Calculated properties

At the GGA-PBEsol level, PdF2 [Pa-3] shows a formation energy of -1.04 eV per atom. As measured, it has a formation enthalpy of -495 kJ/mol (cubic (fluorite-type)).
According to HSE06+D3, SiBiSe3 [R-3] (remark: doubtful: two programs disagree under rev-vdW-DF2) has a length of lattice vector c of 20.99 Å.
According to PET-MAD-S 1.6 (machine-learned potential), Ag2CuBi3 [P3m1] (remark: doubtful: it relaxed to a cell whose proportions differ from the given one's by over 8%) has a volume of 24.6 Å3/atom.
At the DD-RSH-CAM level, H8NC3Cl [P21/c] (+1.2% [010] uniaxial strain) shows a theoretical band gap of 9.33 eV.